Simulation summary

We ran PET-OMat-S (machine-learned potential) on FeSbO₄ (C2) and found that its Voigt–Reuss–Hill shear modulus is 11.33 GPa, its E_Hill is 27.50 GPa, its maximum zone-centre phonon frequency ω_max of the modelled cell is 838.5 cm-1, its Voigt-Reuss-Hill Poisson ratio ν_VRH is 0.214, its longitudinal sound velocity v_l (polycrystalline) is 3.186 km/s and its transverse wave speed c_T in a polycrystalline solid is 1.922 km/s.